Computed values

Compound  Space group  Case  Functional  Remark  Result
interstitial Ni in amorphous Y2Si2O7  -  charge state +1, averaged over cells  r2SCAN  a learned potential made the glass  Bader charge of Ni at the start of migration 0.69 e; total magnetic moment in the initial state of migration 1 μ_B; nearest-neighbor distance of Ni in the initial state of migration 1.98 angstrom; elastic strain energy of the glass network at the start of migration 1.31 eV
NbB2  P6/mmm  Ni migration by the interstitial mechanism  r2SCAN  -  Bader atomic charge of nickel in the transition-state configuration -0.38 e; transition-state nickel magnetic moment 0 μ_B; transition-state relaxation volume 16.9 Å³; minimum Ni-B distance at the transition state 1.89 angstrom; minimum Ni-Nb distance at the transition state 2.12 angstrom
pristine NiSi(010) in the Pnma setting with b as the smallest lattice parameter  -  surface Ni atom (bonded to 4 Si, and to Cl and W of the adsorbate; 0.2 Å above the adsorbate-free surface's top heavy atom) beside intact adsorbed WCl5, adsorbed at a surface density of 0.89 × 10¹⁴ per cm²  r²SCAN on r²SCAN+rVV10 geometries  the thin slab distorts; the surface is metastable, as it has a lower form; at best metastable, as a reacted form is lower  ground-state Bader charge of Ni -0.29 e; Ni Bader charge (core-hole state, incl. hole charge) 0.07 e
an extra Ni atom in amorphous GeSe  -  charge 0, mean over cells  r2SCAN  a learned potential made the glass  Bader charge of Ni at the highest-energy point of the migration path 0.04 e; transition-state total magnetic moment for migration 0.0 μ_B; closest-atom distance from Ni in the transition-state configuration for migration 2.27 angstrom; deformation energy of the glass at the diffusion transition state 0.90 eV